α-Al2O3 in R-3c, Mg on Al's site next to Zn on Al's site, charge 0, spin 1, about C1 symmetry
functional: r²SCAN on HSE06 geometries
net spin on all the Al atoms: -0.02 electrons
net spin on all the Mg atoms: 0.00 electrons
net spin on all the O atoms: 1.85 electrons
net spin on all the Zn atoms: 0.17 electrons

AlN, Ta incorporated on the Al sublattice (Ta_Al), charge 0, spin 1, about C3v symmetry
functional: PBEsol on HSE06 geometries
net spin on all the Al atoms: 0.34 electrons
net spin on all the N atoms: 0.50 electrons
net spin on all the Ta atoms: 1.16 electrons